DFT results

[r²SCAN] AuF5Zn (P-1, No. 2), temp. 300 K: lattice thermal conductivity = 2.6 W/(m K), isotopically pure lattice thermal conductivity = 2.6 W/(m K), lattice thermal conductivity in 100 nm grains = 2.2 W/(m K), lattice thermal diffusivity = 1.0 mm²/s, isochoric heat capacity = 2.52 MJ/(m³ K), heat capacity weighted anharmonic linewidth percent of frequency = 5.8
[r2SCAN+rVV10] Ca6Se5Te (C2/m, No. 12), temp. 300 K: lattice thermal conductivity (a) = 7.9 W/(m K), lattice thermal conductivity (b) = 7.5 W/(m K), lattice thermal conductivity (c) = 8.2 W/(m K)